Calculated properties

1. ordered Ge₀.₇₅Si₀.₂₅ in P6₃mc, (10-10) face, 10.2 Å film with H-terminated surfaces: WC ionization energy 4.4 eV